Simulation summary

Formula	Space group	Functional	Result
CaMn2O4	Pbcm	DFT-r2SCAN	bulk modulus 125 GPa
Ag2GaBO4	I-4	r²SCAN (on a learned potential's structures, which DFT didn't relax again where its forces were small, with any size correction from that potential's own relaxations)	migration barrier for interstitial Cu along the easiest path 0.98 eV